DFT results

Calculations on trigonal elemental selenium (space group P3221, #154) (biaxially strained by -2.4% in the (0001) plane) with PBE+D3(BJ) yield a strain-induced change in total energy of 3.235 meV/atom and an average in-plane normal stress (+ tensile, − compressive) of -0.882 GPa.

Calculations on Ru3Ni5Ge2Si2 (space group P3m1) with PET-OMat-S (machine-learned potential) yield a formation energy of -0.29 eV per atom.

With PET-OMat-S (machine-learned potential), we obtain for trigonal BaPb2P2 (space group P-3m1, #164) a lowest zone-centre optic mode frequency (negative when imaginary) of 39.92 cm⁻¹.

With DFT-PBE, we obtain for cubic ScP (scandium monophosphide) (space group Fm-3m, #225) (using the ScAs cell parameters) (remark: without LO-TO splitting) a maximum zone-center phonon frequency (no LO-TO splitting) of 240 cm⁻¹.

With DFT (LDA), we obtain for rhombohedral Li4Cr3NiO8 (space group R-3m, #166) (remark: not the ground state) a cell volume per atom of 8.2 Å3/atom.

With MACE-MPA-0 (machine-learned potential), we obtain for tetragonal PdCo4 (space group I4/mmm, #139) a formation energy of 0.05 eV per atom.

Calculations on orthorhombic Hf3ZrO8 (space group Amm2, #38) (using the Hf3TiO8 cell parameters) with DFT (LDA) yield a m_e* of 0.95 m_e.

Calculations on Sc3AlO6 (space group Cm) (+1.6% uniaxial strain along [010]) with rigid-ion Morse (force field) yield a cell volume per atom of 11.5 Å3/atom.

Calculations on vacancy-ordered double perovskite cesium hexaiodostannate(IV) with DFT (r2SCAN) yield a calculated minimum direct band gap of 0.458 eV.

With DFT-PBE, we obtain for Fe5TiO8 (space group R-3m) (on the lattice of Fe5NiO8) (remark: doubtful) a net spin moment of 1.32 μ_B/atom.

With DFT-PBE, we obtain for tetragonal La2MnAlO6 (space group P4/mmm, #123) a maximum local spin moment of 2.845 Bohr magnetons.

With SevenNet-0 (machine-learned potential), we obtain for orthorhombic FeNi2 (space group Cmcm, #63) an arithmetic mean of the Voigt and Reuss shear moduli of 50.11 GPa, a Young's modulus E in the Hill approximation of 135.4 GPa, a maximum phonon frequency at Γ (simulation cell) of 272.6 cm⁻¹ and an E − E(I4/mmm ordering) of -52.37 meV/atom.

Calculations on rhombohedral HAsTe3 (space group R-3, #148) (at 2 GPa) with vdW-DF yield a density of electronic states g(E) within roughly 0.2 eV on either side of the Fermi level of 0.550 states/eV per atom.

With MACE-MPA-0 (machine-learned potential), we obtain for tetragonal BaFe2PbO6 (space group P4/mmm, #123) a second-order elastic constant C44 of 78.80 GPa, a Poisson's ratio (Voigt–Reuss–Hill average) of 0.319, a longitudinal sound velocity v_l (polycrystalline) of 5.732 km s⁻¹, a transverse wave speed c_T in a polycrystalline solid of 2.955 km s⁻¹ and an elastic-constant Debye temperature T_D of 421.6 K.

With DFT-PBEsol, we obtain for rhombohedral Zn2ZrTiO6 (space group R3, #146) a m_e* of 0.91 m_e.

Calculations on HfNb3Se8 (space group P-4m2) (at 1 GPa) with DFT (r2SCAN) yield a cell volume per atom of 22.1 Å3/atom.

Calculations on rhombohedral Ag3Ni3Sn2 (space group R3m, #160) with PET-OMat-S (machine-learned potential) yield a formation energy of 0.12 eV per atom.

Calculations on GaP (space group P63/mmc) (at 1.5 GPa) with rev-vdW-DF2 yield a unit-cell edge length a of 3.893 Å, a volumetric mass density of 3.656 g cm⁻³, a mean NN distance of 2.248 Å and a P-site bond length averaged over the 3 nearest neighbours of 2.248 Å. Experimentally, GaP (zincblende, F-43m) at ambient pressure has a density of 4.13 g/cm³ (300 K).

Calculations on rutile-type zinc difluoride (biaxially strained by +0.8% in the (001) plane) with PBE0@PBE yield a calculated minimum direct band gap of 6.894 eV. Experiment gives unstrained ZnF2 (P42/mnm) a band gap of 7.0 eV.

With PET-OMat-S (machine-learned potential), we obtain for Pb5S3Te2 (space group I-4m2) a formation energy of -0.33 eV per atom.

With PBE+D3, we obtain for ZnAl (space group R-3m) (+3% biaxial strain in the (0001) plane, other dimensions held) (remark: without LO-TO splitting) a maximum zone-center phonon frequency (no LO-TO splitting) of 273 cm⁻¹.

Calculations on orthorhombic PbCdS2 (space group Pmn21, #31) with PET-MAD-S 1.6 (machine-learned potential) yield a cell volume per atom of 24.6 Å3/atom.

With DFT-PBEsol, we obtain for monoclinic Sc2GaAl3N6 (space group Cm, #8) (uniaxial [100] strain of -0.5%) a maximum distance from Sc to its first-shell neighbors of 2.229 Å and a strain averaged over the two transverse directions of 0.130 %.

Calculations on tetragonal Sr2RuFeO6 (space group P4/mmm, #123) (uniaxial [110] strain of +1.5%) with rSCAN yield a net spin moment of 0.70 μ_B/atom.

Calculations on monoclinic HfTi3Si4 (space group P21/m, #11) with DFT-PBE yield a cell volume per atom of 15.5 Å3/atom.

Calculations on cubic Mo2CoAl (space group F-43m, #216) with MACE-MPA-0 (machine-learned potential) yield an arithmetic mean of the Voigt and Reuss shear moduli of 62.50 GPa, a Young's modulus E in the Hill approximation of 171.8 GPa, a second-order elastic constant C11 of 289.7 GPa, a second-order elastic constant C12 of 196.0 GPa, a second-order elastic constant C44 of 75.82 GPa and a Poisson's ratio (Voigt–Reuss–Hill average) of 0.374.

Calculations on trigonal ZrSnS3Se (space group P3m1, #156) with PBE+D3(BJ) yield a cell volume per atom of 22.9 Å3/atom.

Calculations on trigonal HfMoN2 (space group P3m1, #156) (using the TiMoN2 cell parameters) with RPBE+SOC yield a calculated energy gap of 0.00 eV.

With DFT-PBEsol, we obtain for trigonal Au2CuSn3 (space group P-3m1, #164) (uniaxial [0001] strain of -0.75%) a strain averaged over the two transverse directions of 0.216 %.

Calculations on TiWN (space group P3m1) with DFT-PBEsol yield a bulk modulus B_0 of 274 GPa.

With DFT (LDA), we obtain for orthorhombic MgCd4Te5 (space group Imm2, #44) a harmonic mean of the directional hole effective masses of 0.159 m_e.

With DFT-PBE, we obtain for monoclinic Na2PtVO4 (space group C2/m, #12) (using the Na2NiVO4 cell parameters) a mean NN distance of 2.034 Å and a Pt-site bond length averaged over the 6 nearest neighbours of 2.207 Å.